First-principles data

Mg$_3$RhAg$_2$ (P$\bar{3}$m1, no. 164), neutral Mg on the Rh site ($\mathrm{Mg_{Rh}}$), 48 atoms per supercell, pure elements as reference | r2SCAN | defect formation energy: 1.25 eV